Computed values

Mn$_{3}$PtS$_{8}$ (space group R$\bar{3}$m) was studied in r2SCAN+rVV10, where its m* of holes parallel to the (001) plane equals 1.7 m0 and its effective mass of holes in the c direction equals 0.84 m0.
Within r2SCAN+U, MnInAlF$_{6}$ (space group P312) is found to have a principal component of the electric field gradient at the fluorine site of 5.49 ×10²¹ V/m² and an electric field gradient asymmetry η at the fluorine nucleus of 0.91.